Simulation summary

[HSE06+D3] rhombohedral Y2ThC2Br2 [R-3m]: net moment = 0.00 μB/atom
[r2SCAN+rVV10] orthorhombic KLiHfS3 [Cmcm]: net moment = 0.00 μB/atom
[PET-OMat, Reuss's bound at 300 K (on a structure that the potential relaxed and DFT didn't)] monoclinic Ca2NiAg2Zn4 [Cm]: Reuss bulk modulus at 300 K by a learned potential = 58 GPa
[PBEsol with the coupling to phonons] rhombohedral Mo2NH [R-3m]: Sommerfeld coefficient γ = 6.94 mJ/(mol K²)
[r2SCAN+rVV10] rock-salt NaF: density = 2.92 g/cm³, energy above competing phases = -625 meV/atom, cohesive energy = 3.99 eV/atom; vs lab value: density = 2.802 g/cm³ (NaCl structure), cohesive energy = 760 kJ/mol (atomization energy of the solid, per formula unit)
[r2SCAN meta-GGA] rhombohedral BS: net moment = 0.00 μB/atom
[HSE06 hybrid DFT] SbIO6 [R-3]: calculated band gap = 2.95 eV
[DFT (PBEsol)] tetragonal OsO2 [P4_2/mnm]: ratio of the highest to the lowest resistivity by direction = 1.18, phonon-limited resistivity at 300 K along the best direction = 28.38 μΩ cm, resistivity at 300 K of a square wire 8 nm wide = 48.5 μΩ cm, Drude lifetime of the electrons at 300 K = 13.7 fs, plasma energy in PBEsol = 3.46 eV, phonon-limited resistivity at 77 K by Ziman's formula = 1.82 μΩ cm